Formula  Theory  Remark  Result
isolated Co adatom on 2 ML of pseudomorphic Ti on Ta(110)  DFT (PBEsol)  functionals disagree on its spin; the added element's arrangement is assumed  distance to the nearest Ti atom (at its lowest site) 2.23 Å; height above the clean surface's outermost atom (at its lowest site) 1.53 Å; Bader charge (at its lowest site) -0.96 e; magnitude of its Hirshfeld spin moment (at its lowest site) 0.00 μB
single P adatom on the adsorbate-free Ti-terminated TiN(111) face  rev-vdW-DF2  the program warned about an electronic state  distance to the nearest Ti atom (at the easiest hop's saddle) 2.45 Å; height above the clean surface's outermost atom (at the easiest hop's saddle) 1.80 Å; Bader charge (at the easiest hop's saddle) -1.18 e; magnitude of its Hirshfeld spin moment (at the easiest hop's saddle) 0.00 μB